* Ga5Pd [I4/mcm, No. 140], relaxed using the r2SCAN functional: LAK mean Fermi velocity 10.2 ×10⁵ m/s
* GaSrGe [P63/mmc, No. 194], relaxed using the r2SCAN functional: LAK mean Fermi velocity 4.98 ×10⁵ m/s
* alpha-Ta3Ge, relaxed using the r2SCAN functional: r2SCAN mean Fermi velocity 1.93 ×10⁵ m/s
* InAu3 [Pmmn, No. 59], r²SCAN geometry, a < c < b setting: r2SCAN with spin–orbit coupling mean Fermi velocity 12.4 ×10⁵ m/s
* LaTe3 [Cmcm, No. 63], r²SCAN geometry, a < c < b setting: r2SCAN (remark: without dispersion, so weakly bound layers or chains may lie too far apart) mean Fermi velocity 14.8 ×10⁵ m/s
* NiScC2 [P4/nmm, No. 129], relaxed using the r2SCAN functional: HSE06 mean Fermi velocity 5.41 ×10⁵ m/s
* A15 V3As [Pm-3n], r2SCAN structure: PBEsol mean Fermi velocity 2.65 ×10⁵ m/s
* CuNb4Si [P4/mcc, No. 124], relaxed using the r2SCAN functional: r2SCAN with spin–orbit coupling mean Fermi velocity 2.86 ×10⁵ m/s
* Pd2LaSb2 [P4/nmm, No. 129], relaxed using the r2SCAN functional: PBEsol mean Fermi velocity 6.26 ×10⁵ m/s
* Cu2Sc [I4/mmm, No. 139], relaxed using the r2SCAN functional: HSE06 mean Fermi velocity 7.57 ×10⁵ m/s
* Rh5Sc3B2 [P4/mbm, No. 127], relaxed using the r2SCAN functional: r2SCAN with spin–orbit coupling mean Fermi velocity 4.73 ×10⁵ m/s
* HfAg [P4/nmm], r2SCAN structure: HSE06 mean Fermi velocity 6.23 ×10⁵ m/s
* Mo3B2 [P4/mbm, No. 127], relaxed using the r2SCAN functional: HSE06 mean Fermi velocity 7.01 ×10⁵ m/s
* full-Heusler SnHfNi2 [Fm-3m, No. 225], relaxed using the r2SCAN functional: LAK mean Fermi velocity 4.67 ×10⁵ m/s
* WP2 [C2/m], r2SCAN structure, axes b < c < a: r2SCAN mean Fermi velocity 4.67 ×10⁵ m/s
* BiPdSe [P213], r2SCAN structure: HSE06 mean Fermi velocity 5.13 ×10⁵ m/s
* Tl3Lu [Pm-3m, No. 221], relaxed using the r2SCAN functional: r2SCAN with spin–orbit coupling mean Fermi velocity 8.67 ×10⁵ m/s
* BaAg2As2 [I4/mmm], r2SCAN structure: r2SCAN mean Fermi velocity 4.69 ×10⁵ m/s
* GaCu2Sr [R-3m, No. 166], relaxed using the r2SCAN functional: r2SCAN with spin–orbit coupling mean Fermi velocity 8.58 ×10⁵ m/s
* sudburyite (PdSb) [P63/mmc, No. 194], relaxed using the r2SCAN functional: r2SCAN with spin–orbit coupling mean Fermi velocity 9.44 ×10⁵ m/s
* PdMg3 [P63/mmc, No. 194], relaxed using the r2SCAN functional: PBEsol mean Fermi velocity 8.82 ×10⁵ m/s
* Ta4N5 [I4/m, No. 87], relaxed using the r2SCAN functional: r2SCAN with spin–orbit coupling mean Fermi velocity 8.99 ×10⁵ m/s
* CaAg [Cmcm], r2SCAN structure, axes a < c < b: LAK mean Fermi velocity 7.23 ×10⁵ m/s
* Al6Ru [Cmcm, No. 63], after r2SCAN structural relaxation, unit cell with b < a < c: r2SCAN with spin–orbit coupling mean Fermi velocity 5.63 ×10⁵ m/s